First-principles data

With HSE, we obtain for strontium replacing silicon (SrSi) in 4H-silicon carbide (P63mc) (at the 2a Wyckoff position with 4 C nearest neighbours, average distance 1.88 Å) a nearest-neighbour Sr–C distance, charge state +2 of 2.34 angstrom, a magnitude of the Sr displacement from its lattice site for defect charge +2 of 0.05 angstrom, a nearest-neighbour Sr–C distance, charge state +1 of 2.32 angstrom, a magnitude of the Sr displacement from its lattice site for defect charge +1 of 0.06 angstrom, a nearest-neighbour Sr–C distance, charge state 0 of 2.31 angstrom and a magnitude of the Sr displacement from its lattice site for defect charge 0 of 0.20 angstrom.